First-principles data

r2SCAN meta-GGA predicts that Ni$_{11}$Fe$_{4}$Mn in Cm, No. 8 has a DOS near E$_{F}$ (about ±0.4 eV) of 0.719 states/eV per atom, a spin polarization around the Fermi energy of -59.45 % and a highest spin magnetic moment among all atomic sites of 3.490 Bohr magnetons.